Computed values

LAK ΔSCF on r2SCAN geometries run on amorphous In-Zn oxide (In:Zn = 1:2), defect-free, quenched sample 1 (remark: such values missed their lab check; a learned potential made the glass) finished: change in the mean O 1s − In 3d binding energy difference relative to crystalline In2O3 = -0.07 eV, change in the mean O 1s − Zn 2p binding energy difference relative to crystalline ZnO = -0.62 eV
LAK ΔSCF on r2SCAN geometries run on a-InGaZnO (In:Ga:Zn = 1:1:2), free of defects (remark: such values missed their lab check; a learned potential made the glass) finished: change in the mean binding-energy difference O 1s less In 3d (relative to crystalline In2O3, highest of 6 quenched samples) = 0.22 eV, 1σ variation of the shift in mean ΔBE(O 1s − In 3d) across 6 quenched models = 0.06 eV, change in the mean binding-energy difference O 1s less Zn 2p (relative to crystalline ZnO, mean over 6 quenched samples) = -0.34 eV, change in the mean binding-energy difference O 1s less Zn 2p (relative to crystalline ZnO, lowest of 6 quenched samples) = -0.39 eV, change in the mean binding-energy difference O 1s less Zn 2p (relative to crystalline ZnO, highest of 6 quenched samples) = -0.30 eV, 1σ variation of the shift in mean ΔBE(O 1s − Zn 2p) across 6 quenched models = 0.03 eV